Computed values

Task: estimate the HSE06+D3(BJ)//r²SCAN+rVV10 result for a 2-atom Rh cluster on α-cristobalite SiO2(101) with 2.4 OSiMe3 and 2.4 OH per nm² (unreacted with the surface) (remark: the same calculation in r2SCAN+rVV10 missed its lab check; may include a change of the surface itself; an atom lies within the surface; rests on an intact structure that is metastable against reacting with the surface; the flat form isn't level).
Answer: energy of the heaped or upright form less the flat-lying form 0.57 eV

Q: What does r²SCAN+rVV10 give for Mn_4/TiN(111)-Ti (clean surface, Ti-terminated) (unreacted adsorbed state) (remark: this method missed its lab check; the slab's magnetism may be an artefact)?
A: The energy of the heaped or upright form less the flat-lying form is 1.46 eV.